Formula	Space group	Method	Result	experiment
GeO	P212121	r2SCAN shifted to the HSE06 gap	refractive index for 589 nm light polarised parallel to the a-axis 2.50; b-axis refractive index at 589 nm 2.92; n_c(589 nm) 2.61	GeO (amorphous): refractive index 1.78
KCu2MnCl8 (potassium copper manganese chloride)	P-1, triclinic	r2SCAN+U+rVV10 shifted to the HSE06 gap	index of refraction at 26° to the a-axis for a wavelength of 589 nm 1.84; n (λ = 589 nm, E at 28° to b) 2.16; index of refraction at 589 nm for light polarized 58° from the c-axis 2.42	-
Ba2SrAs2 (barium strontium arsenide)	P-3m1, trigonal	r2SCAN+rVV10 shifted to the HSE06 gap	n_o(589 nm) 3.29; n_c(589 nm) 3.02	-
K4Sm3NpS8 (potassium samarium neptunium sulfide)	R-3m, rhombohedral	r2SCAN+rVV10 shifted to the HSE06 gap	n_o(589 nm) 2.56; n_c(589 nm) 2.15	-
Nb2 O9 P2	Cmce, orthorhombic	r2SCAN shifted to the HSE06 gap	refractive index for 589 nm light polarised parallel to the a-axis 2.37; b-axis refractive index at 589 nm 6.42; n_c(589 nm) 2.97	-
K2 Pu1 S4 Sb1	P2/m, monoclinic	r2SCAN+rVV10 shifted to the HSE06 gap	refractive index at 589 nm normal to the ab plane 2.40; refractive index for 589 nm light polarised parallel to the a-axis 2.71; b-axis refractive index at 589 nm 2.84	-
NaSnN	P63mc	r2SCAN+rVV10 shifted to the HSE06 gap	n_o(589 nm) 3.17; n_c(589 nm) 2.76	-
Ba2Ca3Bi4 intermetallic	P21/c, monoclinic	r2SCAN+rVV10 shifted to the HSE06 gap	index of refraction at 27° to the a-axis for a wavelength of 589 nm 3.23; index of refraction at 589 nm for light polarized 46° from the c-axis 3.74; b-axis refractive index at 589 nm 3.89	-
K2Cd(SeCN)4·2H2O	C2/c, monoclinic	r2SCAN+rVV10 shifted to the HSE06 gap	b-axis refractive index at 589 nm 1.81; index of refraction at 589 nm for light polarized 26° from the c-axis 1.97; index of refraction at 48° to the a-axis for a wavelength of 589 nm 1.98	-
gallium sesquitelluride (Ga2Te3)	P21/c, monoclinic	r2SCAN+rVV10 shifted to the HSE06 gap	refractive index at 589 nm for light polarized nearly perpendicular to the ab plane 3.23; b-axis refractive index at 589 nm 3.52; index of refraction at 7° to the a-axis for a wavelength of 589 nm 3.74	-
P1 Se4 Sm1	P-1, triclinic	r2SCAN+rVV10 shifted to the HSE06 gap	index of refraction at 589 nm for light polarized 14° from the c-axis 2.64; n (λ = 589 nm, E at 7° to b) 2.77; index of refraction at 16° to the a-axis for a wavelength of 589 nm 2.87	-
F4 H2 Mn1	Fddd, orthorhombic	r2SCAN+U shifted to the HSE06 gap	refractive index for 589 nm light polarised parallel to the a-axis 1.49; b-axis refractive index at 589 nm 1.47; n_c(589 nm) 1.42	-
SrBi2PtO6 (strontium bismuth platinum oxide)	R3, rhombohedral	r2SCAN shifted to the HSE06 gap	n_o(589 nm) 2.60; n_c(589 nm) 2.54	-
Ag5 Cl5 Hg4 P8	C2/m, monoclinic	r2SCAN shifted to the HSE06 gap	refractive index at 589 nm normal to the ab plane 2.70; refractive index for 589 nm light polarised parallel to the a-axis 2.99; b-axis refractive index at 589 nm 3.06	-
Tl3PmDy2S6 (thallium promethium dysprosium sulfide)	C2/m, monoclinic	r2SCAN+rVV10 shifted to the HSE06 gap	refractive index for 589 nm light polarised parallel to the a-axis 2.75; b-axis refractive index at 589 nm 2.75; refractive index at 589 nm normal to the ab plane 2.83	-
Ca2NbN3 (calcium niobium nitride)	Cmc21, orthorhombic	r2SCAN shifted to the HSE06 gap	refractive index for 589 nm light polarised parallel to the a-axis 2.47; b-axis refractive index at 589 nm 2.39; n_c(589 nm) 2.39	-